compound; symmetry; system; functional; formation energy [eV/atom]
Al2In2As2SbP; P1, No. 1; ordering with P1 symmetry, 67% of pairs unlike; MACE-MPA-0 (machine-learned potential); -0.29